First-principles data

## octafluorocyclobutane adsorbed on Si(100)-(2×1), with one H on each dimer atom, 0.85 intact molecules per nm²
rev-vdW-DF2//r2SCAN+rVV10 results
remark: not checked against measurements
Ead (negative values indicate attraction to the surface): -0.24 eV

## dissociation of adsorbed CCCHCCHO into adsorbed CCCHCCO and H on Cu(111)
harmonic transition-state theory on optB88-vdW//rev-vdW-DF2 results
remark: the same calculation in rev-vdW-DF2 missed its lab check on barriers
log10 k_fwd (s⁻¹) at 200 °C: 3.0
log10 k_fwd (s⁻¹) at 300 °C: 4.9
log10 k_fwd (s⁻¹) at 400 °C: 6.3
lg(k_rev/s⁻¹) at 300 °C, site-normalised, unit coverages: 8.1

## amorphous HfO2 with 6.7 OH per 100 Å² of surface, reaction O-H* + Hf(NMe2)4 → O-Hf(NMe2)3* + HNMe2 (Hf(NMe2)4 = tetrakis(dimethylamido)hafnium) at a full inhibitor layer of CF3COOH (bound by CF3COOH + OH* → C2O2F3* + H2O; 4.2 per nm²), less one molecule per cell,, 1.19 nm² periodic slab, gas held at 10 Pa
transition-state theory on rev-vdW-DF2//r2SCAN+rVV10 results
remark: not checked against measurements; from a constrained structure, not a true saddle; one patch of a glass that a learned potential made; with estimated vibrations
kB T² d ln k/dT for the reaction from the adsorbed state at 250 °C: 0.64 eV
log10 of the rate constant from the adsorbed state in s⁻¹ at 250 °C: 3.7
decadic logarithm of the reverse reaction rate constant, k in s⁻¹, at 250 °C: 9.7
lg of the reactive collision probability at the surface at 250 °C: -9.6

## InGaZnO4 in the amorphous state, Zn atom (bonded to 4 O; 3.88 Å from the defect) at interstitial H (charge -1; as H on metal; nearest metals Zn at 1.7 Å, In at 1.9 Å, Zn at 2.6 Å, Zn at 3.4 Å and Ga at 3.4 Å)
HSE06 on r2SCAN geometries results
remark: such values missed their lab check; a learned potential made the glass; usually not the lowest form at this charge
⁶⁷Zn quadrupolar coupling constant C_Q: -9.8 MHz

## c-CH2CH2CH2CHCH/Mo(111)
detailed balance with unit sticking on optB88-vdW//rev-vdW-DF2 results
remark: the same calculation in rev-vdW-DF2 missed its lab check on binding energies
log10 of the thermal desorption rate constant k_des in s⁻¹ at 200 °C: 0.4
log10 of the thermal desorption rate constant k_des in s⁻¹ at 300 °C: 3.5
log10 of the thermal desorption rate constant k_des in s⁻¹ at 400 °C: 5.6

## α-cristobalite SiO2(101) with 4.9 F per nm², etch step (*O)3SiF + HCl(g) → (*O)2SiClF + *OH (HCl breaking the Si-O back bond), 1.63 nm² cell
r2SCAN+rVV10 results
remark: charges from the smooth valence density
summed Bader partial charge of the atoms supplied by the gas (transition state): -0.03 e
combined Bader charge of the atoms originally in the gas phase, with the products still adsorbed: -0.03 e

## deposition of NbSi2(s) from NbCl5(g) and 13/4 SiH3N(CH3)2(g), releasing 5/4 SiCl4(g), 13/4 CH3NCH2(g) and 13/2 H2(g)
ωB97M-V with measured sublimation enthalpies and rev-vdW-DF2's formation energy of the solid results
remark: this method missed its lab check
reaction enthalpy at 298 K: 0.83 eV

## amorphous In-Ga-Zn oxide (In:Ga:Zn = 2:1:1), In atom (bonded to 5 O at 2.06 to 2.19 Å), defect-free, quenched sample 2
r²SCAN results
remark: such values missed their lab check, which had only other elements; a learned potential made the glass
quadrupole coupling constant C_Q of ¹¹⁵In: -187 MHz
EFG tensor asymmetry: 0.73

## an As dangling bond (backed by one Al, one Ga and one In) with added OH near the interface of Al2O3 on As-terminated In0.5Ga0.5As(001), 0.8 Å into the In0.5Ga0.5As from interface 2, the lower As-terminated (001) face of In0.5Ga0.5As against Al2O3
HISS results
remark: one site in one model; the site was built around H, so may be tight; a lower structure may be missing; the passivant doesn't stay bonded at the defect; the defect moves or rebonds away from this site; not checked against measurements
Eb (positive if bound) relative to an isolated OH radical at fixed charge -1: 3.55 eV
binding energy (positive if bound) relative to a free OH radical (Fermi level at the CBM of In0.5Ga0.5As): 3.80 eV

## amorphous In-Zn oxide (In:Zn = 1:3), H atom (neighbours Zn at 1.68 Å (which has 4 O), Zn at 2.00 Å (5 O), Zn at 2.24 Å (4 O); nearest O at 2.14 and 2.21 Å) with the most spin in its sphere at interstitial H (charge 0; as H on metal; nearest metals Zn at 1.7 Å, Zn at 2.0 Å, Zn at 2.2 Å, Zn at 2.7 Å and Zn at 2.8 Å)
HSE06 on r2SCAN geometries results
remark: a learned potential made the glass; the structure isn't a minimum in HSE06; this form is never the stable one in HSE06
isotropic hyperfine constant A_iso of ¹H: 905 MHz
A_min(¹H) (hyperfine principal value of smallest magnitude): 901 MHz
principal ¹H hyperfine coupling constant of intermediate magnitude: 904 MHz
largest-magnitude eigenvalue of the ¹H hyperfine matrix: 910 MHz

## w-AlN, Se substitutional on N (Se_{N}), defect charge +1, conc. 1E20 cm-3, w/o free-carrier scattering, directional avg.
r2SCAN + T-matrix and Boltzmann transport results
remark: this method missed its lab check on dopants that give free carriers; the defect's scattering is probably a little low
200 K lattice thermal conductivity: 188 W/mK
400 K lattice thermal conductivity: 105 W/mK
600 K lattice thermal conductivity: 75.9 W/mK

## gaseous AlH(PH3), name: hydrido(phosphine)aluminium
ωB97M-V without VV10//ωB97X-D3(BJ) results
remark: not checked against measurements
static electronic polarizability (αxx + αyy + αzz)/3: 12.1 Å3

## freestanding Al2O3 thin film with (001) surfaces and 5 cation layers derived from the bulk θ structure (C2/m), Miller indices referred to a 11.8 × 2.9 × 5.6 Å cell, clean surface
HSE06 on r2SCAN+rVV10 geometries results
remark: this method missed its lab check; the k-mesh can miss a band edge
bulk-referenced ionization potential on the side with the higher vacuum level: 9.35 eV
ionisation energy I from bulk Ev at the face with lower E_vac: 9.00 eV

## amorphous Ga-Zn mixed oxide with a molar Ga-to-Zn ratio of 1:1, O atom (bonded to 2 Ga and 1 Zn; 3.44 Å from the defect) at interstitial H (charge -1; as H on metal; nearest metals Zn at 1.6 Å, Ga at 2.2 Å, Ga at 2.4 Å, Ga at 2.9 Å and Ga at 3.0 Å)
LAK on r2SCAN geometries results
remark: such values missed their lab check; a learned potential made the glass; usually not the lowest form at this charge
NQCC C_Q for ¹⁷O: 4.54 MHz

## EtCOOH adsorbed on 4H-SiC(0001), with one OH on each top Si atom, 1.02 intact molecules per nm²
r2SCAN+rVV10 results
remark: an idealized termination
adsorption-induced deformation energy of the surface: 0.19 eV
adsorbate distortion energy: 0.10 eV
interaction energy (E_int) of the distorted fragments, adsorbate and surface: -0.97 eV
non-local van der Waals contribution to the adsorption energy: -0.26 eV

## gaseous TaCl5(NHMe2)⁻, doublet, anion of: pentachloro(dimethylamine)tantalum
ωB97X-D3(BJ) results
highest Cl Hirshfeld spin population: 0.06
Hirshfeld spin population on the dimethylamine ligand: 0.03